Simulation summary

Q: What does r2SCAN molecular dynamics give for one impact of a neutral 25 eV Cl atom on clean Si(100) surface with the p(2×2) buckled-dimer reconstruction (incident along the normal, aimed at a point 0.1 Å from the highest Si atom, on a line that passes 0.10 Å from Si at the top and 1.82 Å from Si 1.4 Å below the top, slab at 0 K, depths below the host's highest atom, negative above it) (remark: one trajectory, not a mean)?
A: The kinetic energy of the projectile (at 64.4 fs) is 0.55 eV, the kinetic energy of the projectile (at 93.5 fs) is 1.21 eV, the kinetic energy of the projectile (at 169.3 fs) is 0.16 eV, the kinetic energy of the projectile (at 253.2 fs) is 0.30 eV, the kinetic energy of the projectile (at 295.9 fs) is 0.26 eV and the kinetic energy of the projectile (at 379.3 fs) is 0.03 eV.

Q: What does r2SCAN molecular dynamics give for one impact of a neutral 35 eV Ar atom on fluorinated m-HfO2(-111) (18.3 F/nm²) (incident along the normal, aimed at a point 0.1 Å from the middle of the widest gap between the top atoms, on a line that passes 1.73 Å from F 1.0 Å above the top and 1.85 Å from F 0.3 Å above the top, slab at 0 K, depths below the host's highest atom, negative above it) (remark: one trajectory, not a mean)?
A: The kinetic energy of the projectile (at 1 fs) is 35.03 eV, the kinetic energy of the projectile (at 6 fs) is 35.01 eV, the kinetic energy of the projectile (at 11 fs) is 34.61 eV, the kinetic energy of the projectile (at 16.1 fs) is 32.57 eV, the kinetic energy of the projectile (at 21.5 fs) is 23.72 eV and the kinetic energy of the projectile (at 26.7 fs) is 4.76 eV.

Q: What does r2SCAN molecular dynamics give for one impact of a neutral 4 eV Xe atom on pristine platinum (111) surface (incident at 45° from the normal, on a line that passes 1.61 Å from Pt at the top and 1.20 Å from Pt at the top, slab at 0 K, depths below the host's highest atom, negative above it) (remark: one trajectory, not a mean)?
A: The kinetic energy of the projectile (at 136.8 fs) is 2.51 eV, the kinetic energy of the projectile (at 172.8 fs) is 2.40 eV, the kinetic energy of the projectile (at 244.8 fs) is 2.60 eV, the kinetic energy of the projectile (at 316.8 fs) is 2.72 eV, the kinetic energy of the projectile (at 388.8 fs) is 2.67 eV and the kinetic energy of the projectile (at 460.8 fs) is 2.62 eV.

Task: estimate the r2SCAN molecular dynamics result for one impact of a neutral 15 eV He atom on pristine tungsten (100) surface (incident along the normal, on a line that passes 0.42 Å from W at the top and 1.76 Å from W 1.5 Å below the top, slab at 0 K, depths below the host's highest atom, negative above it) (remark: one trajectory, not a mean).
Answer: kinetic energy of the projectile (at 14.7 fs) 12.95 eV, kinetic energy of the projectile (at 17.3 fs) 13.57 eV, kinetic energy of the projectile (at 19.8 fs) 13.91 eV, kinetic energy of the projectile (at 22.3 fs) 14.02 eV, kinetic energy of the projectile (at 24.8 fs) 14.06 eV and kinetic energy of the projectile (at 27.3 fs) 14.07 eV

Task: estimate the r2SCAN molecular dynamics result for one impact of a neutral 25 eV Ar atom on pristine ruthenium (0001) surface (incident along the normal, aimed at a point 0.1 Å from the highest Ru atom, on a line that passes 0.10 Å from Ru at the top and 1.48 Å from Ru 2.0 Å below the top, slab at 0 K, depths below the host's highest atom, negative above it) (remark: one trajectory, not a mean).
Answer: kinetic energy of the projectile (at 41.8 fs) 6.22 eV, kinetic energy of the projectile (at 53.3 fs) 7.01 eV, kinetic energy of the projectile (at 64.5 fs) 7.15 eV and kinetic energy of the projectile (at 75.5 fs) 7.15 eV